First-principles data

rev-vdW-DF2 gives CsRb2KH4 (P4/mmm, tetragonal) (remark: doubtful: the cell and its end members may not have kept one structure) an energy of mixing from Rb3KH4 and Cs3KH4 in the Pm-3m structure of 17.52 meV/atom.
LDA predicts that Cs2RbKH4 (P4/mmm, tetragonal) (remark: doubtful: the cell and its end members may not have kept one structure) has an energy of mixing from Rb3KH4 and Cs3KH4 in the Pm-3m structure of 8.493 meV/atom.